Simulation summary

r2SCAN + SOC gives rhombohedral Th$_{2}$Fe$_{17}$H$_{3}$ (R$\bar{3}$m) a μ₀H_a of 11 T.